Calculated properties

R-3m Bi(01-12) on Cm AlGa3N4(010) [wurtzite (11-20)] was studied in r2SCAN+rVV10 with HSE06 band edges (remark: this method failed a lab check: a barrier's change between two metals on one substrate), where its electron injection barrier equals 1.64 eV and its hole injection barrier equals 2.10 eV.
tetragonal Y$_{2}$BiO$_{2}$(101) on cubic Ar(100) was studied in r2SCAN+rVV10 with HSE06 band edges (remark: this method failed a lab check: a barrier's change between two metals on one substrate), where its electron injection barrier equals 2.77 eV and its hole injection barrier equals 7.64 eV.
Fm-3m Ni(100) on P3121 Te(10-10) was studied in r2SCAN+rVV10 with HSE06 band edges (remark: this method failed a lab check: a barrier's change between two metals on one substrate), where its electron injection barrier equals 0.223 eV and its hole injection barrier equals 0.189 eV.
rutile-type IrO$_{2}$(110) on spinel ZnRh$_{2}$O$_{4}$(100) was studied in r2SCAN+rVV10 with HSE06 band edges (remark: this method failed a lab check: a barrier's change between two metals on one substrate), where its electron injection barrier equals 1.72 eV and its hole injection barrier equals 1.21 eV.
Within r2SCAN+rVV10 with HSE06 band edges, Al$_{2}$SiO$_{5}$(101) covered by Rh(111) is found to have an electron injection barrier of 3.20 eV.
cubic La(100) on pyrite-type PtAs$_{2}$(100) was studied in r2SCAN+rVV10 with HSE06 band edges (remark: this method failed a lab check: a barrier's change between two metals on one substrate), where its electron injection barrier equals 0.277 eV.
Rh(001) on HfO2(100) (polar orthorhombic hafnia structure) was studied in r2SCAN+rVV10 with HSE06 band edges, where its electron injection barrier equals 2.49 eV.
P63/mmc C(0001) on Pnma GeS(100) was studied in r2SCAN+rVV10 with HSE06 band edges (remark: this method failed a lab check: a barrier's change between two metals on one substrate), where its electron injection barrier equals 1.18 eV and its hole injection barrier equals 0.509 eV.